Crystal & Space group & Functional & Result \\
\hline
AgCu2F6 & C2/m & DFT (r2SCAN) & single-crystal elastic constant C44 21.1 GPa; single-crystal elastic constant C55 22.4 GPa; single-crystal elastic constant C66 18.8 GPa; single-crystal elastic constant C15 5.5 GPa; single-crystal elastic constant C25 10.9 GPa; single-crystal elastic constant C35 6.6 GPa \\
lanthanum iridium phosphide (LaIr2P) & Cmcm & DFT (r2SCAN) & single-crystal elastic constant C44 87.2 GPa; single-crystal elastic constant C55 106 GPa; single-crystal elastic constant C66 67.8 GPa \\
MgTiIr2 & Fm-3m & DFT (r2SCAN) & single-crystal elastic constant C11 372 GPa; single-crystal elastic constant C12 137 GPa; single-crystal elastic constant C44 133 GPa \\
Y3Au2Zn4 & C2/m & DFT (r2SCAN) & single-crystal elastic constant C44 38.4 GPa; single-crystal elastic constant C55 34.1 GPa; single-crystal elastic constant C66 39.0 GPa; single-crystal elastic constant C15 -19.0 GPa; single-crystal elastic constant C25 -8.6 GPa; single-crystal elastic constant C35 -17.5 GPa \\